Calculated properties

freestanding (-101)-oriented monoclinic HfO2 (P21/c) thin film with a thickness of 8 cation layers, with 3 HCl taken up on each face per 35 Å² cell; LDA on r2SCAN+rVV10 geometries (remark: not checked against measurements); surface energy per unit area (mean of both faces, relative to the crystal and free HCl at 0 K) -0.35 J/m^2; E_rel w.r.t. monoclinic P21/c bulk and HCl(g) at 0 K -94.5 meV per cation; binding energy per adsorbed HCl relative to the pristine film (negative for favorable binding) -1.488 eV